Calculated properties

Task: estimate the r²SCAN+rVV10 result for anti-Ruddlesden-Popper Ca₄P₂O(001)/cubic Lu₂O₃(100).
Answer: work of separation 1.91 J/m2, minimum distance across the interface d_min 2.20 angstrom and interfacial dipole shift 1.68 eV

Task: estimate the r²SCAN+rVV10 with HSE06 band edges result for a cubic PbS(100)/cubic K₂PdCl₆(100) heterostructure.
Answer: valence-band edge of PbS above that of K₂PdCl₆ 2.12 eV and conduction-band edge of PbS above that of K₂PdCl₆ 0.423 eV

Q: What does r²SCAN+rVV10 give for orthorhombic ZrPtGe(100)/cubic CaO(100)?
A: The minimum distance across the interface d_min is 2.14 angstrom and the interfacial dipole shift is 3.02 eV.

Q: What does r²SCAN+rVV10 give for fcc Cu(111)/tetragonal BaNb₇O₉(001)?
A: The work of separation is 1.36 J/m2, the minimum distance across the interface d_min is 2.48 angstrom and the Φ(Cu) − Φ(BaNb₇O₉) is 1.97 eV.

Task: estimate the DFT-r2SCAN result for CaSi/ZrO₂ (remark: a learned potential made the glass; this method failed a lab check: effective work function on HfO₂).
Answer: effective metal work function 3.57 eV

Q: What does r²SCAN+rVV10 with HSE06 band edges give for a half-Heusler YPtSb(100)/cubic NaBr(100) heterostructure?
A: The valence-band edge of YPtSb above that of NaBr is 3.98 eV and the conduction-band edge of YPtSb above that of NaBr is -0.717 eV.

Q: What does r²SCAN+rVV10 give for cubic SrTiO₃(100)/stannite Cu₂CdSnTe₄(001)?
A: The work of separation is 0.614 J/m2, the minimum distance across the interface d_min is 1.92 angstrom and the interfacial dipole shift is -1.90 eV.

Task: estimate the DFT-r2SCAN result for Al₂Co₃Fe (P3̄m1, No. 164).
Answer: bulk modulus B0 192 GPa

Task: estimate the r²SCAN+rVV10 result for cubic GeTe(100)/6H SiC(101̄0).
Answer: work of separation 2.62 J/m2, minimum distance across the interface d_min 2.05 angstrom and interfacial dipole shift 0.0124 eV

Task: estimate the r²SCAN+rVV10 result for cubic TiN(100)/monoclinic Zn₂V₂O₇(021) (remark: this method failed a lab check: work of separation).
Answer: work of separation 1.41 J/m2

Task: estimate the r²SCAN+rVV10 with HSE06 band edges result for a tetragonal SnO₂(100)/SiO₂(001) [I4̄2d] heterostructure.
Answer: valence-band edge of SnO₂ above that of SiO₂ 0.568 eV and conduction-band edge of SnO₂ above that of SiO₂ -4.41 eV

Task: estimate the r²SCAN+rVV10 result for monoclinic Ta₂Se₃(101̄)/body-centered tetragonal In(001).
Answer: work of separation 0.531 J/m2, minimum distance across the interface d_min 3.12 angstrom and Φ(Ta₂Se₃) − Φ(In) 0.624 eV

Q: What does r²SCAN+rVV10 with HSE06 band edges give for the graphite/1L-α-In₂Se₃ (tetrahedral In down) junction (remark: this method failed a lab check: a barrier's change between two contacts, against spectra)?
A: The n-type SBH is 0.523 eV and the p-type SBH is 1.01 eV.

Task: estimate the DFT-r2SCAN result for the Ca impurity in Cu at T = 650 K.
Answer: intergranular segregation free energy -1.33 eV, segregation energy at the most favorable site -1.51 eV and volume misfit of the solute atom 14.2 Å³

Q: What does r²SCAN+rVV10 give for the N-terminated tungsten carbide-type TaN(0001)/NiAl(110) interface?
A: The work of separation is 3.74 J/m2, the work of adhesion (capped at twice the metal surface energy) is 3.74 J/m2, the Young–Dupré contact angle is 29.5 ° and the interfacial distance is 1.49 angstrom.

Q: What does r²SCAN+rVV10 give for orthorhombic ZrGeTe₄(010)/cubic Ge(110)?
A: The work of separation is 0.621 J/m2, the minimum distance across the interface d_min is 2.74 angstrom and the interfacial dipole shift is -0.333 eV.